When the (100) surface of GaAlP2 in P-4m2 is calculated with r2SCAN, the surface energy σ is 0.98 J/m².

We ran r2SCAN on the Ta$_{4}$Nb$_{3}$(10$\bar{1}$4) surface in R$\bar{3}$m and found that its surface energy σ is 2.64 J/m².

When the (001) surface of NaMg4Pd5 in P4/mmm is calculated with r2SCAN, the surface energy σ is 0.61 J/m².

When the (10-12) surface of Ti2CuN in P63/mmc is calculated with r2SCAN, the surface energy σ is 1.87 J/m².

We ran r2SCAN on the Hf$_{3}$Ni$_{4}$As$_{4}$(111) surface in Pm (NM calculation) and found that its surface energy σ is 1.51 J/m².

We ran r2SCAN+rVV10 on the (10-10) surface of Sc3TaN4 in P63/mmc and found that its surface energy σ is 2.34 J/m².

We ran r2SCAN on the CaCu5-type ThNi$_{5}$(20$\bar{2}$1) surface and found that its surface energy σ is 2.12 J/m².

We ran r2SCAN+rVV10 on the NaScSe$_{2}$(10$\bar{1}$4) surface in R$\bar{3}$m and found that its surface energy σ is 0.52 J/m².

We ran r2SCAN on the BaSr$_{4}$U$_{3}$O$_{14}$(100) surface in Cmce and found that its surface energy σ is 1.11 J/m².

When the Mg$_{4}$Ti$_{5}$SiO$_{16}$(110) surface in Cm is calculated with r2SCAN, the surface energy σ is 1.15 J/m².

We ran r2SCAN on the Nb$_{5}$Cu(112) surface in Cmmm and found that its surface energy σ is 2.29 J/m².

When the (103) surface of Tl9SmTe6 in I4/m is calculated with r2SCAN+rVV10 (remark: perhaps lowered by a distortion), the surface energy σ is 0.37 J/m².

We ran r2SCAN on the Zr$_{2}$Mn$_{3}$Ir(10$\bar{1}$1) surface in R$\bar{3}$m and found that its surface energy σ is 2.04 J/m².

We ran r2SCAN on the Ca$_{2}$LaGe$_{4}$(112) surface in Immm and found that its surface energy σ is 0.62 J/m².

When the (211) surface of Ga4GeAs2Se in I-42m is calculated with r2SCAN+rVV10, the surface energy σ is 0.89 J/m².

When the (123) surface of Fe5Co6Al in Immm is calculated with r2SCAN, the surface energy σ is 2.66 J/m².